monoclinic hafnia in P21/c, no. 14, copper at an interstitial site paired with a silicon dopant on a hafnium site (Cu_i–Si_Hf), charge +2, spin 1/2, about C1 symmetry, nucleus: Hf with 7 O at 2.04 to 2.26 Å, 3.97 Å from the atom with the most spin by PBEsol on HSE06 geometries (remark: hardly checked against measurements for such a metal; the isotropic part lacks core polarization) -> isotropic hyperfine coupling constant of ¹⁷⁷Hf 2.30 MHz, dipolar ¹⁷⁷Hf hyperfine coupling constant T (A∥ = a_iso + 2T) 0.98 MHz